Computed values

Q: What does r2SCAN ΔSCF on r2SCAN+rVV10 geometries give for a surface W atom (bonded to 10 W, and to Br of the adsorbate; level with the adsorbate-free surface's top heavy atom; one of 4 alike) beside reacted TiBr4 (split into Br2Ti (on W) and 2 × Br (on W)) on clean W(110) (0.88 nm⁻² coverage) (remark: its lab check passed, but had no case like this; other products may be lower)?
A: The W 4f7/2 binding energy (referenced to the Fermi level, calibrated to one measured line) is 31.19 eV, the binding energy offset of the tungsten 4f7/2 photoemission peak from the substrate's own peak is -0.20 eV, the W 4f7/2 core-level shift excluding final-state screening, relative to the same line of the substrate is -0.06 eV and the core-hole screening contribution to the W 4f7/2 BE shift relative to the substrate signal is -0.14 eV.